DFT results

Nb in Im-3m, Ar on Nb's site at the 1/2⟨111⟩ edge dislocation, Burgers vector 1/2⟨111⟩, line along ⟨112⟩, glide plane (110), one defect per 8.0 Å of line by DFT-PBEsol => Ar nearest-neighbour distance at the dislocation core 2.74 angstrom, Löwdin charge on Ar at the dislocation core 0.34 e, distance from the dislocation core center to the most stable site 1.9 angstrom, ΔV/V (Voronoi) of its most favorable site in the clean core 12.2 %
Si in Fd$\bar{3}$m, Ar interstitial at the Lomer dislocation, Burgers vector 1/2⟨110⟩, line along ⟨110⟩, glide plane (001), core structure: 5/7 ring, one defect per 15.4 Å of line by DFT-r2SCAN (remark: the crystal between the cell's cores is strongly sheared) => distance between argon and its closest atom in the bulk, charge 0 2.55 angstrom, Löwdin atomic charge on Ar in the bulk (q = 0) 0.30 e, relaxation volume in the bulk, charge state 0 25.0 Å^3